Simulation summary

* K2Na2H4SeS3 (Cm): DFT-r2SCAN formation energy -0.82 eV/atom
* monoclinic InSe, two-dimensional crystal, 1 layer: PBE+D3 (remark: doubtful: it includes the strain energy of another functional's geometry) formation energy -0.39 eV/atom